Calculated properties

| formula | case | theory | remark | kB T² d ln k_des/dT for molecular desorption at 250 °C [eV] | log10[k_des,mol (s⁻¹)] at 150 °C | log10[k_des,mol (s⁻¹)] at 250 °C | log10[k_des,mol (s⁻¹)] at 350 °C |
|---|---|---|---|---|---|---|---|
| amorphous Si3N4 with 4.3 NH2 and 4.3 NH per nm² | Hf(NO3)4 adsorbed on a full inhibitor layer of acetic acid (bound by AcOH + NH2* → C2H3O2* + NH3; 4.3 per nm²), less one molecule per cell,, 1.16 nm² cell | transition-state theory on optB88-vdW//r2SCAN+rVV10 | not checked against measurements; one patch of a glass that a learned potential made; the slab has a lower form; with estimated vibrations | 1.48 | 2.8 | 6.1 | 8.4 |